Computed values

crystal  case  method  remark  BDE at 0 K [eV]
gas-phase SnH3[N(Si(CH3)3)2] → SnH3 + N(Si(CH3)3)2  hmds: bis(trimethylsilyl)amido  r2SCAN-D4//ωB97X-D3(BJ)  not checked against measurements  3.11
the gas-phase dissociation TeCl(NEt2) → TeCl + NEt2  -  CCSD(T)//ωB97X-D3(BJ)  not checked against measurements  2.02
the gas-phase dissociation CoCp(C2Me2) → CoCp + MeC≡CMe  C2Me2: 2-butyne  r2SCAN-D4//ωB97X-D3(BJ)  not checked against measurements; a ground state's spin is unsure  2.47
the gas-phase dissociation Zr(OMe)4(SMe2) → Zr(OMe)3(SMe2) + OCH3  -  r2SCAN-D4//ωB97X-D3(BJ)  not checked against measurements  4.58
the gas-phase dissociation Pt(CO)3(py) → Pt(CO)2(py) + CO  py: pyridine  B2GP-PLYP-D3(BJ)//ωB97X-D3(BJ)  not checked against measurements  0.72
gas-phase dissociation SbMe2(NiPr2) → SbMe(NiPr2) + CH3  -  B2GP-PLYP-D3(BJ)//ωB97X-D3(BJ)  not checked against measurements  2.39
the gas-phase dissociation AuCl(PMe3) → Au(PMe3) + Cl  -  CCSD(T)//ωB97X-D3(BJ)  not checked against measurements  4.62
gas-phase dissociation Sc(OH)(OiPr)2 → Sc(OiPr)2 + OH  -  ωB97M-V//ωB97X-D3(BJ)  not checked against measurements  5.40
the gas-phase dissociation BMe2(NC4H8) → BMe2 + NC4H8  ligand: pyrrolidino  B2GP-PLYP-D3(BJ)//ωB97X-D3(BJ)  not checked against measurements  5.28
the gas-phase dissociation Zr(GeH3)(NMe2)3 → Zr(GeH3)(NMe2)2 + NMe2  -  r2SCAN-D4//ωB97X-D3(BJ)  not checked against measurements  3.78
gas-phase dissociation SePhCl → SePh + Cl  -  PBE0-D3(BJ)//ωB97X-D3(BJ)  not checked against measurements  2.50
gas-phase dissociation NbCl5(NHMe2) → NbCl5 + HNMe2  -  r2SCAN-D4//ωB97X-D3(BJ)  not checked against measurements  1.13
MoO2Cl2(OH2) → MoO2Cl2 + H2O (gas phase)  -  CCSD(T)//ωB97X-D3(BJ)  not checked against measurements; some of this molecule's thresholds have a large triples correction  0.37
gas-phase dissociation Co(C2Me2)(CO)2(NO) → Co(C2Me2)(CO)(NO) + CO  C2Me2: 2-butyne  r2SCAN-D4//ωB97X-D3(BJ)  not checked against measurements  0.97
Ga(SiCl3)Cl2 → Ga(SiCl3)Cl + Cl (gas phase)  -  CCSD(T)//ωB97X-D3(BJ)  not checked against measurements  4.23
the gas-phase dissociation TeMe(OtBu) → TeMe + OtBu  -  r2SCAN-D4//ωB97X-D3(BJ)  not checked against measurements  2.03
the gas-phase dissociation PdF(hfac) → Pd(hfac) + F  hfac: hexafluoroacetylacetonato  PBE0-D3(BJ)//ωB97X-D3(BJ)  not checked against measurements  3.13
gas-phase dissociation CoCp(NCMe) → Co(NCMe) + Cp  NCMe: acetonitrile  ωB97M-V//ωB97X-D3(BJ)  not checked against measurements; a ground state's spin is unsure; spin-contaminated  3.77
gas-phase dissociation LaCp2H → LaCpH + Cp  -  ωB97M-V//ωB97X-D3(BJ)  not checked against measurements  4.47
CoF(CO)3 → CoF(CO)2 + CO (gas phase)  -  CCSD(T)//ωB97X-D3(BJ)  not checked against measurements; some of this molecule's thresholds have a large triples correction; a ground state's spin is unsure  1.02
gas-phase dissociation ScH(tBu)2 → ScH(tBu) + tBu  -  ωB97M-V//ωB97X-D3(BJ)  not checked against measurements  2.60
the gas-phase dissociation Zr(NCO)(NMe2)3 → Zr(NCO)(NMe2)2 + NMe2  -  B2GP-PLYP-D3(BJ)//ωB97X-D3(BJ)  not checked against measurements  3.97